Simulation summary

| Formula | Symmetry | Case | Method | ¹³C hyperfine A-tensor eigenvalue closest to zero [MHz] | Middle principal component of the carbon-13 HFC tensor (ordered by magnitude) [MHz] | ¹³C hyperfine principal value Azz (largest in magnitude) [MHz] | Part of the ¹³C hyperfine constant a_iso due to core-electron spin polarization [MHz] |
|---|---|---|---|---|---|---|---|
| C | Fd-3m | Os on C's site, charge -1, spin 1/2, about C3v symmetry, nucleus: C with 4 C at 1.49 to 1.56 Å, 2.7 Å from the atom with the most spin, mean of 3 alike | HSE06 | 14.8 | 15.0 | 18.6 | -0.18 |